Calculated properties

We ran r2SCAN on tetragonal YRhAg2 (space group I4/mmm, no. 139) and found that its optical reflectivity R at 450 nm is 47 %, its optical reflectivity R at 550 nm is 45 %, its optical reflectivity R at 633 nm is 48 % and its optical reflectivity R at 650 nm is 48 %.
When tetragonal CaY2Cu (space group P4/mmm, no. 123) is calculated with r2SCAN, the optical reflectivity R at 450 nm is 46 %, the optical reflectivity R at 550 nm is 60 %, the optical reflectivity R at 633 nm is 60 % and the optical reflectivity R at 650 nm is 60 %.
When cubic MgPdAgAu (space group F-43m, no. 216) is calculated with r2SCAN, the optical reflectivity R at 450 nm is 50 %, the optical reflectivity R at 550 nm is 62 %, the optical reflectivity R at 633 nm is 69 % and the optical reflectivity R at 650 nm is 72 %.
We ran r2SCAN on orthorhombic Mn5Co3 (space group Cmmm, no. 65) and found that its optical reflectivity R at 450 nm is 53 %, its optical reflectivity R at 550 nm is 51 %, its optical reflectivity R at 633 nm is 55 % and its optical reflectivity R at 650 nm is 57 %.
We ran r2SCAN on orthorhombic Cu2Si (space group Immm, no. 71) and found that its optical reflectivity R at 450 nm is 62 %, its optical reflectivity R at 550 nm is 68 %, its optical reflectivity R at 633 nm is 64 % and its optical reflectivity R at 650 nm is 65 %.
When rhombohedral Ca3Zn8Ga (space group R3m, no. 160) is calculated with r2SCAN, the optical reflectivity R at 450 nm is 79 %, the optical reflectivity R at 550 nm is 79 %, the optical reflectivity R at 633 nm is 79 % and the optical reflectivity R at 650 nm is 79 %.
We ran r2SCAN on hexagonal Zr5InBi3 (space group P63/mcm, no. 193) and found that its optical reflectivity R at 450 nm is 47 %, its optical reflectivity R at 550 nm is 49 %, its optical reflectivity R at 633 nm is 56 % and its optical reflectivity R at 650 nm is 57 %.
We ran r2SCAN on SrIr2Ga3 (space group Cmcm) and found that its optical reflectivity R at 450 nm is 43 %, its optical reflectivity R at 550 nm is 46 %, its optical reflectivity R at 633 nm is 57 % and its optical reflectivity R at 650 nm is 58 %.
When hexagonal PuSi2 (space group P6/mmm, no. 191) is calculated with r2SCAN, the optical reflectivity R at 450 nm is 56 %, the optical reflectivity R at 550 nm is 57 %, the optical reflectivity R at 633 nm is 60 % and the optical reflectivity R at 650 nm is 60 %.
When tetragonal ScGa5Al (space group P4/mmm, no. 123) is calculated with r2SCAN, the optical reflectivity R at 450 nm is 65 %, the optical reflectivity R at 550 nm is 71 %, the optical reflectivity R at 633 nm is 75 % and the optical reflectivity R at 650 nm is 76 %.
When orthorhombic Ba2Ag3In2 (space group Cmcm, no. 63) is calculated with r2SCAN, the optical reflectivity R at 450 nm is 56 %, the optical reflectivity R at 550 nm is 55 %, the optical reflectivity R at 633 nm is 55 % and the optical reflectivity R at 650 nm is 54 %.
We ran r2SCAN on Ca2Pt2Ge (space group Fdd2) and found that its optical reflectivity R at 450 nm is 47 %, its optical reflectivity R at 550 nm is 53 %, its optical reflectivity R at 633 nm is 54 % and its optical reflectivity R at 650 nm is 56 %.
When tetragonal BaAg4Sb3 (space group P4/mmm, no. 123) is calculated with r²SCAN+rVV10, the optical reflectivity R at 450 nm is 47 %, the optical reflectivity R at 550 nm is 42 %, the optical reflectivity R at 633 nm is 38 % and the optical reflectivity R at 650 nm is 38 %.
We ran r2SCAN on rhombohedral BaCuZnGa (space group R3m, no. 160) and found that its optical reflectivity R at 450 nm is 34 %, its optical reflectivity R at 550 nm is 56 %, its optical reflectivity R at 633 nm is 56 % and its optical reflectivity R at 650 nm is 54 %.
We ran r2SCAN on orthorhombic Zr6WIr5 (space group Immm, no. 71) and found that its optical reflectivity R at 450 nm is 50 %, its optical reflectivity R at 550 nm is 53 %, its optical reflectivity R at 633 nm is 57 % and its optical reflectivity R at 650 nm is 57 %.
We ran r2SCAN on monoclinic Ba2ZnSn (space group P21/m, no. 11) and found that its optical reflectivity R at 450 nm is 43 %, its optical reflectivity R at 550 nm is 42 %, its optical reflectivity R at 633 nm is 43 % and its optical reflectivity R at 650 nm is 43 %.